Task: estimate the MACE-MPA-0 (machine-learned potential) result for C3N5Ta8 (space group Pmmm) (Pmmm-type order, 58% pairs of dissimilar atoms).
Answer: ΔE_f -0.84 eV/atom

Q: What does PBE+U give for Mn3O7Sn (space group P21/m)?
A: The ΔE_f is -1.76 eV/atom.

Q: What does WC give for a sheet of NbSnS4?
A: The ΔE_f is -0.57 eV/atom.

Q: What does rev-vdW-DF2 give for S2Se2WZr (space group P3m1)?
A: The ΔE_f is -0.98 eV/atom.

Task: estimate the PBE+D3(BJ) result for Bi2SeTe (space group P3m1).
Answer: ΔE_f -0.26 eV/atom

Task: estimate the PW91 result for CaCuOS (space group Pmmm) (remark: doubtful: it includes the strain energy of another functional's geometry).
Answer: ΔE_f -1.20 eV/atom

Q: What does MACE-MPA-0 (machine-learned potential) give for AsBiK6 (space group P4/mmm)?
A: The ΔE_f is -0.30 eV/atom.

Q: What does SevenNet-l3i5 (machine-learned potential) give for Ba2Se6SnZr (space group P4/mmm)?
A: The ΔE_f is -1.22 eV/atom.

Q: What does DFT-PBEsol give for AlGa2N5Sc2 (space group I-4m2)?
A: The ΔE_f is -1.12 eV/atom.

Q: What does r²SCAN+D3(BJ) give for NbSSe3W (space group P3m1)?
A: The ΔE_f is -0.87 eV/atom.

Q: What does revTPSS give for Ta2O5 (space group I4/mmm) (remark: doubtful: it includes the strain energy of another functional's geometry)?
A: The ΔE_f is -2.60 eV/atom.
Experimentally, Ta2O5 (phase not stated) has a formation enthalpy of -2060 kJ/mol.

Task: estimate the DFT-PBE result for BaO6SrTiZr (space group F-43m) (remark: doubtful: it includes the strain energy of another functional's geometry).
Answer: ΔE_f -3.19 eV/atom

Q: What does optB88-vdW give for HfO8SiZr2 (space group I-42m) (remark: doubtful: it includes the strain energy of another functional's geometry)?
A: The ΔE_f is -3.58 eV/atom.

Task: estimate the DFT-r2SCAN result for Ba2NbO6Sn (space group P4/mmm).
Answer: ΔE_f -2.78 eV/atom

Task: estimate the MACE-MPA-0 (machine-learned potential) result for Pb2TiSnO6 (space group Amm2).
Answer: ΔE_f -1.99 eV/atom

Task: estimate the DFT-r2SCAN result for KNbO6WZn (space group F-43m).
Answer: ΔE_f -2.18 eV/atom

Q: What does DFT-PBEsol give for O2Tc (space group I41/amd)?
A: The ΔE_f is -1.25 eV/atom.
When O2Tc (monoclinic, P21/c) is measured, the formation enthalpy is -433 kJ/mol.

Task: estimate the DFT-r2SCAN result for Th2N2S (space group I4/mmm).
Answer: ΔE_f -2.16 eV/atom

Task: estimate the PET-OMat-S (machine-learned potential) result for AlCo (space group P4/nmm).
Answer: ΔE_f -0.26 eV/atom
As measured, AlCo (Pm-3m) has a formation enthalpy of -113 kJ/mol.

Q: What does DFT-PBE give for Cu2Al3 (space group R-3m) (remark: doubtful: it includes the strain energy of another functional's geometry)?
A: The ΔE_f is -0.10 eV/atom.

Q: What does DFT-PBEsol give for HfWO5 (space group Pmma)?
A: The ΔE_f is -2.72 eV/atom.

Q: What does DFT-r2SCAN give for GaB2N2P (space group Imm2) (remark: doubtful: it includes the strain energy of another functional's geometry)?
A: The ΔE_f is -0.62 eV/atom.

Task: estimate the SevenNet-0 (machine-learned potential) result for O5Sb2Sn2 (space group P-3m1) (remark: doubtful: it includes the strain energy of another functional's geometry).
Answer: ΔE_f -0.89 eV/atom

Task: estimate the PET-OMAD-S (machine-learned potential) result for LiMg7 (space group P-6m2).
Answer: ΔE_f -0.02 eV/atom

Q: What does DFT-PBEsol give for ReRu (space group P3m1)?
A: The ΔE_f is -0.06 eV/atom.

Task: estimate the MACE-MPA-0 (machine-learned potential) result for MoS3SeW (space group Cm) (remark: doubtful: it includes the strain energy of another functional's geometry).
Answer: ΔE_f -0.75 eV/atom

Task: estimate the DFT (LDA) result for GeSe2 (space group Pa-3) (remark: doubtful: it includes the strain energy of another functional's geometry).
Answer: ΔE_f -0.06 eV/atom
When GeSe2 (phase not stated) is measured, the formation enthalpy is -90 kJ/mol, or -0.311 eV/atom (298 K).

Q: What does DFT-PBE give for Cd3S2Te (space group P-3m1)?
A: The ΔE_f is -0.41 eV/atom.

Q: What does SevenNet-l3i5 (machine-learned potential) give for HfN2VZr2 (space group Amm2)?
A: The ΔE_f is -1.09 eV/atom.

Task: estimate the DFT-PBE result for AlGaIn2Se6 (space group P-6m2).
Answer: ΔE_f -0.47 eV/atom

Q: What does DFT-PBE give for Co4Pr3Si4 (space group Immm)?
A: The ΔE_f is -0.47 eV/atom.

Task: estimate the DFT (LDA) result for HIV (space group P63/mmc) (remark: doubtful: it includes the strain energy of another functional's geometry).
Answer: ΔE_f 0.15 eV/atom